Simulation summary

At the optPBE-vdW level, InAl5P6 [C222] shows a formation energy of -0.64 eV/atom.

At the r2SCAN level, K$_{3}$VO$_{4}$ [Imm2] shows a formation energy of -2.29 eV/atom.

According to PBEsol, CaLa$_{2}$Cu [R$\bar{3}$m] has a formation energy of 0.10 eV/atom.

According to rVV10, HfSn$_{2}$S$_{5}$Se [P3m1] has a formation energy of -0.83 eV/atom.

At the SevenNet-l3i5 (machine-learned potential) level, orthorhombic Ta2MnVPt4 [Cmmm, #65] shows a formation energy of -0.58 eV/atom.

According to r2SCAN, K$_{2}$SnSTe$_{2}$ [P3m1] has a formation energy of -0.70 eV/atom.

According to LAK, Cs$_{2}$Pt [Fm$\bar{3}$m] has a formation energy of -0.37 eV/atom.

At the PET-OMat-S (machine-learned potential) level, Ta$_{8}$Al [I4/mmm] shows a formation energy of -0.04 eV/atom.

At the r2SCAN level, AgCuGa$_{2}$Te$_{2}$S$_{2}$ [C2] shows a formation energy of -0.46 eV/atom.

At the HSE06 level, BaSrGaGe [Amm2] shows a formation energy of -0.55 eV/atom.

At the SevenNet-0 (machine-learned potential) level, SrHOBr [P6$_{3}$mc] shows a formation energy of -2.10 eV/atom.

At the r2SCAN+D3(BJ) level, In$_{2}$Al$_{4}$Sb$_{3}$As$_{3}$ [P3m1] shows a formation energy of -0.28 eV/atom.

According to r2SCAN+D4, ordered In$_{0.5}$Al$_{0.5}$GaPBi [Amm2] (remark: doubtful: it includes the strain energy of another functional's geometry) has a formation energy of -0.13 eV/atom.

According to WC, Ti$_{2}$Si [P4/nmm] (remark: doubtful: it includes the strain energy of another functional's geometry) has a formation energy of -0.68 eV/atom.

At the PBEsol level, Ti$_{2}$W$_{3}$CN$_{4}$ [P3m1] shows a formation energy of -0.93 eV/atom.

At the r2SCAN+D3(BJ)-ATM level, ZnAl$_{2}$SeS$_{3}$ [Cm] (remark: doubtful: it includes the strain energy of another functional's geometry) shows a formation energy of -1.18 eV/atom.

According to r2SCAN, ScMo$_{2}$Al$_{4}$ [I4/mmm] has a formation energy of -0.41 eV/atom.

At the LDA level, V$_{2}$Ir$_{3}$Si [P4/mmm] (remark: doubtful: it includes the strain energy of another functional's geometry) shows a formation energy of -0.51 eV/atom.

According to WC, SrCu$_{2}$Sn$_{2}$ [C2/m] has a formation energy of -0.37 eV/atom.

According to LDA, TaInSe$_{2}$ [P$\bar{6}$m2] has a formation energy of -0.68 eV/atom.

According to PBEsol, SrScGa [P4/nmm] has a formation energy of -0.39 eV/atom.

At the HSE06 level, RuCuGa [P4/nmm] shows a formation energy of -0.17 eV/atom.

According to PET-OMat-S (machine-learned potential), In$_{2}$Ga$_{2}$NAs$_{3}$ [R3m] has a formation energy of 0.02 eV/atom.

At the r2SCAN level, Ag$_{2}$CdGeSe$_{3}$S [Cm] shows a formation energy of -0.39 eV/atom.

According to r2SCAN, Fr$_{3}$At$_{2}$IBr$_{3}$Cl$_{3}$ [Cm] has a formation energy of -1.35 eV/atom.

At the PBEsol level, ordered Mg$_{1.5}$Zn$_{0.5}$SnO$_{4}$ [P$\bar{3}$m1] shows a formation energy of -1.92 eV/atom.

According to MACE-MPA-0 (machine-learned potential), CuSn$_{2}$ [Pnnm] (remark: doubtful: it relaxed to a cell whose proportions differ from the given one's by over 8%) has a formation energy of 0.07 eV/atom.

According to HSE06, TiNbAl$_{2}$ [Pmn2$_{1}$] has a formation energy of -0.40 eV/atom.

According to AM05, CdAg$_{2}$TiS$_{4}$ [I$\bar{4}$] (remark: doubtful: it includes the strain energy of another functional's geometry) has a formation energy of -0.57 eV/atom.

According to rVV10, NbSe$_{2}$ [P6$_{3}$/mmc] has a formation energy of -0.79 eV/atom.

According to r2SCAN, PdTeSe [Pmn2$_{1}$] has a formation energy of -0.29 eV/atom.

At the MACE-MPA-0 (machine-learned potential) level, Zr$_{3}$V$_{3}$C$_{5}$N [P4/mmm] shows a formation energy of -0.58 eV/atom.